Calculated properties

According to r2SCAN, the (110) surface of Fe3PtPd2 in Pmmm (4.3 Å film) (remark: doubtful) has a spin polarization near EF of -52.03 %.
At the HSE06 level, the (11-20) facet of ordered Hg0.25Zn0.75S in P3m1, No. 156 (3.9 Å thick) shows an electron affinity χ of 3.28 eV.
According to r2SCAN+D3(BJ)-ATM, a substitutional bromine impurity at the oxygen site (Br_O) (3-fold site) in LuSeO3F in P2_1/m, No. 11 (1 of 12 replaced) (remark: doubtful: differences from other cells or methods may come from unequal k-meshes, smearings or other settings) has a max. atomic spin moment ms of 0.205 Bohr magnetons.
According to r2SCAN, Cu2ZnSnSe3Te in Cm, No. 8 has an electronic density of states near the Fermi level (within about 0.4 eV) of 0.124 states/eV per atom.
At the r2SCAN level, the (101) surface of Nb4CrSi3 in I4/mcm (6.6 Å film) (remark: doubtful) shows an electronic density of states near the Fermi level (within about 0.2 eV) of 0.544 states/eV per atom, a spin polarization near EF of -6.33 % and a max. atomic spin moment ms of 3.288 Bohr magnetons.
At the PET-OMAD-S (machine-learned potential) level, In3P2As in C2, No. 5 shows a lowest optical-branch frequency at the BZ center (negative for an imaginary mode) of 59.32 cm-1.
At the r2SCAN+SOC level, a neutral vacancy on the aluminum sublattice (V_Al) (site 1 of 3) in Ba2Ag3ZnAl4 in P-4m2, No. 115 (30-atom supercell) shows an electronic density of states near the Fermi level (within about 0.4 eV) of 0.565 states/eV per atom.
At the optB88-vdW level, CoAg2Al2 in I4mm, No. 107 shows a net spin moment of 0.09 Bohr magnetons per atom.
According to LDA, PuRuB4 in Cmmm, No. 65 (remark: not the ground state) has an electronic density of states near the Fermi level (within about 0.4 eV) of 0.921 states/eV per atom, a spin polarization near EF of 69.35 % and a max. atomic spin moment ms of 4.074 Bohr magnetons.
According to HISS, Cs2SrMnBr6 in P-3m1, No. 164 has an electron effective mass m* of 0.38 m_0.
According to r2SCAN, a substitutional tin impurity at the phosphorus site (Sn_P) (next to 4 Ga) in Ga4Al2N3P3 in P2, No. 3 (1 of 6 replaced) has a calculated highest occupied to lowest unoccupied eigenvalue gap of 0.000 eV.
At the PBEsol level, the (11-20) facet of ordered Zr0.75Ti0.25As in P3m1, No. 156 (7.5 Å thick) shows an electronic density of states near the Fermi level (within about 0.2 eV) of 0.681 states/eV per atom.
At the r2SCAN level, a neutral antimony interstitial (Sb_i) in Ti2SbS in R3m, No. 160 (52 atoms per supercell, pure elements as reference) shows a defect formation energy of 5.80 eV.
At the r2SCAN level, TaW4Ir5 in P4/mmm shows a unit-cell parameter a of 2.776 Å, a c of 19.54 Å, a ρ_calc of 20.70 g/cc, a mean nearest-neighbor separation of 2.744 Å and a minimum distance between any two atoms of 2.726 Å.
At the PET-MAD-S 1.6+D3(BJ) (machine-learned potential) level, BaSrPt2Te2 in Imm2 shows a ΔHf of -1.25 eV/atom.
According to r2SCAN+rVV10, Fe2Ni7 in P-31m, No. 162 (remark: doubtful: it includes the strain energy of another functional's geometry) has a ΔHf of -0.04 eV/atom.